low-density a-InGaZnO4 (ρ = 4.75 g/cm³), O atom (neighbours Zn at 1.96 Å (which has 4 O), Zn at 2.03 Å (4 O), In at 2.08 Å (3 O), Zn at 2.22 Å (5 O); 3.09 Å from the defect) at an O vacancy holding one H (charge +1; as H on metal; the missing O was bonded to 1 In, 1 Ga and 1 Zn; nearest metals In at 2.0 Å, Zn at 2.0 Å, Ga at 3.4 Å, In at 3.6 Å and Zn at 4.1 Å)
functional: LAK ΔSCF on r2SCAN geometries
remark: not checked against measurements; a learned potential made the glass; without the cell's charged background, about 0.2 eV higher per unit of positive charge
O 1s chemical shift in binding energy, referenced to the average of all O sites in the defect-free film: 0.27 eV